| formula | space group | case | theory | cell volume per atom [A^3/atom] |
|---|---|---|---|---|
| KCu4S3 | P4/mmm | -2% biaxial strain in the (001) plane | PBEsol | 16 |
| trigonal RbFeO6I | P312 | at 20 GPa | r2SCAN | 12 |
| Ba3In2As2P2 | Cm | +0.75% biaxial strain in the (001) plane | PBEsol | 30 |
| orthorhombic Ni2Cu2Sn3 | Amm2 | - | LDA | 16 |